When Cs3As7 (space group Cmc21) is calculated with HSE06, the calculated energy band gap is 2.1 eV.